HSE03 gives CoFeSi₂ (space group P2₁) a magnetic moment per atom of 0.25 μB/atom.
r2SCAN gives SnRuSr₂O₆ (space group I4/m) a magnetic moment per atom of 0.20 μB/atom.
rev-vdW-DF2 gives the fcc cobalt(001) surface (15.6 Å thin film) a magnetic moment per atom of 1.62 μB/atom.
PBE predicts that NiCoB (space group Ima2) has a magnetic moment per atom of 0.19 μB/atom.